Computed values

| Crystal | Symmetry | Method | Remark | E$_{f}$ [eV/atom] |
|---|---|---|---|---|
| cubic Hf1 In1 Ir1 Mg1 | #216 | TM | - | -0.5 |
| La2Rh4ZnIn5 | Cmmm | DFT-r2SCAN | - | -0.6 |
| RbKO | R-3m | DFT-PBEsol | - | -1.0 |
| monoclinic Ba1 Cd1 Cl2 O2 Pb1 | #8 | SevenNet-l3i5 (machine-learned potential) | - | -1.7 |
| monoclinic Cu2 S1 Si1 Te3 Zn1 | #8 | PET-MAD-S 1.6 (machine-learned potential) | - | -0.3 |
| cubic Cu1 Ta2 W1 | #225 | mBEEF | - | 0.1 |
| tetragonal Al4 Ga1 N5 | #82 | DFT (LDA) | doubtful: it includes the strain energy of another functional's geometry | -1.5 |
| orthorhombic Mg3 S2 Se1 | #71 | DFT (LDA) | - | -1.4 |